crystal  system  theory  remark  decimal log of the ratio of uptake rates on oxidized Co and on SiOCH at 250 °C  decimal log of the ratio of uptake rates on oxidized Co and on SiOCH at 350 °C
wurtzite CoO(0001) with 5.7 bridging OH per nm² (a model of cobalt's native oxide) versus methylated amorphous SiO2 (a model of SiOCH), with 2.8 Si-CH3 and 1.4 OH per nm²  initial uptake of bis(ethylcyclopentadienyl)ruthenium after the inhibitor aniline (100 Pa; a layer with a one-molecule gap in each cell wherever it stays), precursor pressure of 10 Pa  transition-state theory on HSE06-D3(BJ)//r2SCAN+rVV10 (no better than guessing on published processes)  r2SCAN+rVV10 missed its lab check on sticking probabilities; first steps on ideal surfaces, not a film's selectivity; one patch of a glass that a learned potential made; the slab may have a lower form; this approach missed its lab check on selectivity; uptake on SiOCH is rough; uptake on oxidised Co is rough  0.2  0.0